{"compound": "Hg₃(AsO₄)₂", "space_group": "No. 14", "method": "DFT-HSE06", "calculated electronic band gap [eV]": 2.63}